DFT results

| crystal | system | method | remark | QCC C_Q for Zn-67 [MHz] | EFG asymmetry parameter η |
|---|---|---|---|---|---|
| amorphous InGaZnO4 of low density (5.53 g/cm³) | Zn atom (with a share of the trapped electrons; neighbours O at 1.90 and 1.94 Å; nearest metal Ga at 2.57 Å; 1.44 Å from the defect) at an O vacancy (charge 0; the missing O was bonded to 1 In, 1 Ga and 1 Zn; nearest metals Zn at 1.4 Å, Ga at 1.7 Å, In at 1.9 Å, Zn at 2.8 Å and Zn at 3.4 Å) | HSE06 on r²SCAN geometries | such values missed their lab check; a learned potential made the glass | 46.8 | 0.15 |